First-principles data

CH3NH2(ads) → CH3(ads) + NH2(ads) on Mo(321)
functional: harmonic transition-state theory on r2SCAN+rVV10//rev-vdW-DF2
remark: the same calculation in rev-vdW-DF2 missed its lab check on barriers
log10 k_fwd (s⁻¹) at 200 °C: 2.4
log10 k_fwd (s⁻¹) at 300 °C: 4.3
log10 k_fwd (s⁻¹) at 400 °C: 5.7
log10 k_b (s⁻¹ per site, unit coverages) at 300 °C: -14.2
log10 of the reaction probability per incident gas molecule at 300 °C: -0.1

InGaZnO4 quenched into the amorphous state at 270 K ps⁻¹, O atom (bonded to 3 In and 1 Zn at 1.87 to 2.23 Å), defect-free, melt-quenched sample 2
functional: HSE06 on r2SCAN geometries
remark: such values missed their lab check; a learned potential made the glass
NQCC C_Q for ¹⁷O: 2.08 MHz

intralayer interstitial Si in free-standing monolayer WSe2 (2H phase)
functional: r2SCAN+rVV10
remark: the same atoms are lower as another defect; such values missed their lab check
(+1/0) donor level above the valence band: -0.08 eV
(+1/0) donor level below the conduction band: 1.78 eV
(+1/0) transition level referenced to vacuum: -5.42 eV

Si(100)-(2×1), with one Cl on each dimer atom, etch step (*Si)2GeCl2 → the surface without it + GeCl2(g) (GeCl2 leaving; once the site has reacted with 1 Cl2; Ge in place of the reacting Si atom), 1.18 nm² cell
functional: transition-state theory on HSE06-D3(BJ)//r2SCAN+rVV10
remark: r2SCAN+rVV10 missed its lab check on barriers; includes the strain of a crowded layer
base-10 logarithm of the rate constant over the barrier, in s⁻¹, at 25 °C: -5.3
base-10 logarithm of the rate constant over the barrier, in s⁻¹, at 250 °C: 2.6
base-10 logarithm of the rate constant over the barrier, in s⁻¹, at 600 °C: 6.8

InP:Bi (F-43m, [Bi] = 1.2×10²¹ cm⁻³, 6.25% of the P sublattice), neutral dopant repeated periodically, cell clamped at the dopant-free r2SCAN+rVV10 lattice, SO coupling ignored
functional: HSE06 on r2SCAN geometries
remark: this method missed its lab check
computed change in E_g with doping (host-like valence edge to host-like conduction edge): -0.182 eV

amorphous Al2O3 with 7.2 F per nm², Cl atom (bonded to Ti, and to Al of the surface; Cl-Ti 2.37 Å, Cl-surface Al 2.51 Å) of intact adsorbed TiCl4, coverage 0.90 per nm²
functional: HSE06 ΔSCF on r2SCAN+rVV10 geometries
remark: its lab check passed, but had no case like this; one small patch, and a learned potential made the glass; the surface is metastable, as it has a lower form; partly dissociated, with a bond stretched by over 18%; a bond of the surface opens
Cl 2p3/2 binding energy (referenced to the vacuum level of the adsorbate-free surface, calibrated to one measured line): 205.15 eV

reaction Cu(hfac)(vtms)(g) + 3/2 [AlCl3]2(g) + 7/2 H2(g) → CuAl2(s) + Al(hfac)Cl2(g) + vtms(g) + 7 HCl(g), hfac: hexafluoroacetylacetonate, vtms: vinyltrimethylsilane, SiC5H12
functional: optB88-vdW//rev-vdW-DF2
remark: this method missed its lab check, putting depositions too far uphill
electronic reaction energy ΔE_r: 7.06 eV
reaction free energy at 200 °C with each gas at 1 bar: 4.77 eV
reaction free energy at 300 °C with each gas at 1 bar: 4.30 eV
reaction free energy at 400 °C with each gas at 1 bar: 3.84 eV

freestanding HfO2 membrane with (011) faces and 8 cation layers, derived from the monoclinic P21/c polymorph, after adsorption of 1 NH3 per 37 Å² on each of the two surfaces
functional: r2SCAN+rVV10
remark: not checked against measurements
surface energy σ (mean of both faces, relative to the crystal and free NH3 at 0 K): 1.15 J m⁻²
excess energy over the bulk monoclinic (P21/c) polymorph and free NH3 molecules at 0 K: 333.5 meV per cation
average adsorption energy E_ads per NH3 molecule, referenced to the clean slab (negative if favourable): -1.947 eV

gaseous MoH2Cl2, name: dichlorodihydridomolybdenum
functional: CCSD(T)//ωB97X-D3(BJ)
remark: not checked against measurements
vertical ionization energy: 8.95 eV
E(neutral) − E(anion) with both at the neutral equilibrium geometry: 1.84 eV
AEA: 2.46 eV
anion vertical electron detachment energy (VEDE): 2.87 eV

amorphous In-Ga-Zn-O (In:Ga:Zn = 2:3:1), Zn atom (bonded to 4 O; to 5 O without the defect; 3.38 Å from the defect) at an O vacancy (charge 0; the missing O was bonded to 2 In and 1 Ga; nearest metals In at 2.2 Å, In at 2.3 Å, Ga at 2.9 Å, In at 3.0 Å and Zn at 3.4 Å)
functional: DFT (r2SCAN)
remark: such values missed their lab check; a learned potential made the glass; it may ionize in a larger cell
electric quadrupole interaction constant C_Q(⁶⁷Zn): -21.5 MHz
EFG asymmetry parameter η: 0.57

dissociation of an isolated H2NCH2CH2NH2 molecule into NH2CHCH2NH2 and H⁻ upon capture of a free electron, parent molecule: ethylenediamine
functional: CCSD(T)//ωB97X-D3(BJ)
remark: not checked against measurements
thermochemical threshold at 0 K: 3.14 eV

bare NiAl(110) surface, Si atom (in C6H18N3Si; bonded to 3 N, and to Ni of the surface) of reacted SiH(NMe2)3 (split into C6H18N3Si (on Al and Ni) and H (on Ni)), adsorbate coverage of 1.08 per nm²
functional: PBEsol ΔSCF on r2SCAN+rVV10 geometries
remark: its lab check passed, but had no case like this; other products may be lower
silicon 2p3/2 electron binding energy below the Fermi level after calibration against a single experimental peak: 100.99 eV

rock salt GaN with Zn on 8.33% of the cation sites and Si on 8.33% of the cation sites, stress-free, one quasi-random Ga40Zn4Si4N48 cell
functional: r2SCAN+rVV10
cell volume normalized per cation site: 18.46 Å3

an isolated pair of neutral Be and Hf atoms, lowest electronic state found, head-on collision, by centre-of-mass energy
functional: scalar-relativistic ωB97M-V
remark: not checked against measurements; lacks spin-orbit coupling, which matters here
r_min at 1 eV: 1.913 Å
r_min at 3 eV: 1.670 Å
r_min at 10 eV: 1.303 Å
r_min at 30 eV: 1.045 Å
r_min at 100 eV: 0.792 Å

Ti-alloyed polar Pca2₁ ZrO2 with Ti on 3.12% of cation sites, zero stress, one Zr31TiO64 special quasirandom structure (SQS)
functional: HSE06 on r2SCAN+rVV10 geometries
remark: not checked against measurements
computed band gap E_g (counting any defect levels): 4.70 eV

wurtzite GaN (P63mc), Na on Ga's site, charge -1, spin 1/2, about Cs symmetry, nucleus: Ga with 4 N at 1.94 to 1.96 Å, 3.44 Å from the atom with the most spin, mean of 2 alike
functional: hybrid DFT (HSE06)
remark: the isotropic part lacks core polarization
⁶⁹Ga A-tensor eigenvalue of least magnitude: -3.71 MHz
middle principal value of A(⁶⁹Ga) by magnitude: -4.78 MHz
⁶⁹Ga A-tensor eigenvalue of largest magnitude: -5.22 MHz

Ga2O3 (amorphous), O atom (bonded to 3 Ga; 3.55 Å from the defect) at an O vacancy holding two H (charge +2; as one H on metal and a hydroxyl; the missing O was bonded to 3 Ga; nearest metals Ga at 1.8 Å, Ga at 1.9 Å, Ga at 2.4 Å, Ga at 3.1 Å and Ga at 3.5 Å)
functional: LAK on r2SCAN geometries
remark: such values missed their lab check; a learned potential made the glass; the sign means little, as η is near 1
NQCC C_Q for ¹⁷O: 2.83 MHz

CH2CHCH adsorbed on Al-terminated RuAl(100)
functional: rev-vdW-DF2
remark: this method missed its lab check
E_f (vs. CH4(g), H2(g)): 2.93 eV

alpha-quartz SiO2, Cu(i)–B(Si) center, charge 0, C1 symmetry, local vibrational mode: the 3rd highest of 4, mostly of atoms other than the defect's B, in a phonon gap
functional: HSE06 at r2SCAN's lattice
remark: its lab check passed, but had no case like this
ν_harm: 961 cm-1

the gas-phase reaction Hf(CH3O)(MeCp)2(CH3) + cyclo[OSiH2OSiH2] → Hf(OSiH2OSiH2CH3)(CH3O)(MeCp)2, second reactant: a molecular model of a siloxane ring of two Si; surface modeled: silica
functional: r2SCAN-D4//ωB97X-D3(BJ)
remark: not checked against measurements
ΔH_rxn at 298 K: -217.6 kJ mol⁻¹

rutile modification of TiO2, (001) film strained 25% of the way to the lattice of MoO2, space group I212121, the ideal rutile cell's axes a ≤ b
functional: r2SCAN+rVV10
remark: not checked against measurements; its symmetry isn't settled
a-axis lattice constant: 4.650 Å
lattice parameter b: 4.650 Å
c lattice parameter: 2.928 Å
unit-cell volume per formula unit (V/Z): 31.65 Å3

amorphous In-Ga-Zn-O (In:Ga:Zn = 2:1:1), Zn atom (neighbours O at 1.89, 1.90, 1.95 and 1.98 Å; nearest metal Zn at 2.70 Å; 2.35 Å from the defect) at an O vacancy (charge +2; the missing O was bonded to 2 In and 1 Zn; nearest metals In at 2.2 Å, Zn at 2.4 Å, In at 2.4 Å, In at 3.1 Å and Zn at 3.2 Å)
functional: DFT (r2SCAN)
remark: such values missed their lab check; a learned potential made the glass
electric quadrupole interaction constant C_Q(⁶⁷Zn): -18.3 MHz
EFG asymmetry parameter η: 0.72

clean TiN(100) vs. amorphous Si3N4 (4.3 NH2/nm², 4.3 NH/nm²), initial uptake of (1-ethyl-1,4-cyclohexadiene)(ethylbenzene)ruthenium with no inhibitor, under 10 Pa of precursor
functional: transition-state theory on r2SCAN+rVV10 (no better than guessing on published processes)
remark: this method missed its lab check on sticking probabilities; first steps on ideal surfaces, not a film's selectivity; one patch of a glass that a learned potential made; the slab has a lower form; this approach missed its lab check on selectivity; uptake on Si3N4 is rough; uptake on TiN(100) may be too low
log₁₀ of the uptake-rate ratio of TiN(100) to Si3N4 at 250 °C: 7.9
log₁₀ of the uptake-rate ratio of TiN(100) to Si3N4 at 350 °C: 6.2

gaseous NbFCl2, name: dichlorofluoroniobium
functional: binary-encounter-Bethe (BEB) theory on Hartree-Fock orbitals with an ωB97M-V threshold
remark: not checked against measurements; Hartree-Fock's electronic state may differ from DFT's
total electron-impact ionization cross section at 10 eV: 0.119 Å²
total electron-impact ionization cross section at 12 eV: 0.334 Å²
total electron-impact ionization cross section at 15 eV: 1.36 Å²
total electron-impact ionization cross section at 20 eV: 3.91 Å²
total electron-impact ionization cross section at 30 eV: 7.40 Å²
total electron-impact ionization cross section at 50 eV: 10.3 Å²